Ag9Ga2Sn (space group P4/mmm), neutral Ag vacancy (site 4 of 4), 24-atom cell by rSCAN (remark: doubtful) → density of electronic states g(E) within roughly 0.4 eV on either side of the Fermi level 0.345 states/eV per atom
Bi3In4Sb (space group I4mm) by DFT-PBEsol → density of electronic states g(E) within roughly 0.4 eV on either side of the Fermi level 0.344 states/eV per atom, alloy formation enthalpy from the P4/nmm parent compounds InBi and InSb 1.967 meV per atom
B2Ta3 (space group P4/mbm), tellurium-for-boron substitution (Te_B), 1 in 12 by vdW-DF3-opt1 → density of electronic states g(E) within roughly 0.4 eV on either side of the Fermi level 0.274 states/eV per atom
Sc4AlN3 (space group P63/mmc), Si substituting for Al, 25% Si by DFT-r2SCAN → density of electronic states g(E) within roughly 0.4 eV on either side of the Fermi level 0.217 states/eV per atom
Mo6Se8Sn Chevrel phase, neutral interstitial molybdenum (Mo_i), 30-atom cell by DFT-r2SCAN (remark: doubtful: the average over energy may be far from the value at the Fermi level itself, and can even change the other way) → density of electronic states g(E) within roughly 0.4 eV on either side of the Fermi level 0.297 states/eV per atom
NaPd3Si2 (space group Imm2), neutral sodium vacancy (V_Na) (site 1 of 2), 36-atom cell by DFT-PBEsol → density of electronic states g(E) within roughly 0.4 eV on either side of the Fermi level 0.251 states/eV per atom
Pd4Sb2Y (space group P4_2/mnm), neutral yttrium-on-antimony antisite defect (Y_Sb), 28-atom cell by BLYP → density of electronic states g(E) within roughly 0.4 eV on either side of the Fermi level 0.472 states/eV per atom
CaPd2Zn2 (space group I4/mmm), neutral palladium vacancy (V_Pd) (4-fold site), 30-atom cell by DFT-PBEsol → density of electronic states g(E) within roughly 0.4 eV on either side of the Fermi level 0.359 states/eV per atom